Computed values

BaZrGeO$_{5}$ (space group C2/c), $\mathrm{Bi_{Ge}}$, 1-in-4 replacement by rev-vdW-DF2 (remark: doubtful: it includes the strain energy of another functional's geometry) → ΔE$_{sub}$ 3.3 eV
SrSbS$_{2}$I (space group P2$_{1}$/m), (010)-oriented surface, 15.7 Å thin film by r²SCAN → conduction band minimum below the vacuum level 3.3 eV